Computed values

At the ωB97X-D3(BJ) level, gaseous IrOF4⁻ (triplet, anion of: tetrafluorooxoiridium) shows a Ir-O distance of 1.716 Å, a Ir-F distance (center to ligand) of 1.933 Å, a smallest F-Ir-F angle of 89 degrees, a largest F-Ir-F angle of 162 degrees and a F-Ir-O angle of 99 degrees. According to RPBE//r²SCAN+rVV10, the etch step (*O)2Si(OH)2 + HF(g) → (*O)SiF(OH)2 + *OH (HF breaking the Si-O back bond, with a neighbouring group of the surface as the proton's relay) on amorphous SiO2 surface with an OH density of 4.1 nm⁻² (at a site where one Si atom starts bonded to O at 1.60, O at 1.63, O at 1.64, O at 1.64 Å, 1.45 nm² cell) (remark: not checked against measurements; one patch of a glass that a learned potential made; one site of one small amorphous model; the surface is metastable, as it has a lower form) has an adsorption energy before reaction (negative if bound) of -0.19 eV, a reaction energy (from the separated reactants to the product) of -0.19 eV and a reaction energy (from the separated reactants to the product, at the best site found) of -0.78 eV. At the HSE06 on r²SCAN+rVV10 geometries level, Al_Hf–V_O complex at the 180° (010) domain wall in orthorhombic Pca2_1 HfO2 (with the tetragonal pattern reversed and the polar layers in register, which is locally Pbca, charge +1, defect at (0, 0, 0) and (0.25, -0.25, 0.25) of the non-polar parent's cell, 3-fold O site, one defect per 53 Å² of wall, wall moving with oxygen staying in its cation tetrahedron) (remark: not checked against measurements) shows a barrier for the same area of wall without the defect of 1.934 eV. At the LAK ΔSCF on r²SCAN geometries level, a Hf atom (bonded to 6 O at 2.00 to 2.31 Å and 1 F at 2.08 Å; bonded to the added F; 3.2 Å into the amorphous HfO2 from the electrode's outer plane) at interstitial F (2.5 Å into the amorphous HfO2 from the electrode's outer plane) in a stack of TiN(001)/amorphous HfO2/TiN(001) with an excess of 5.2 O atoms nm⁻² (remark: atoms' shifts narrowly missed their lab check; one small model of the interface; the stack has a lower, rebuilt form; includes a wider rearrangement of the stack; atoms move off their sites; the oxide's binding energies are probably too high) shows a difference of the Hf 4f binding energy from that of gaseous HfF4 (the solid's counted from the Fermi level, and the gas's from the vacuum level) of -8.74 eV.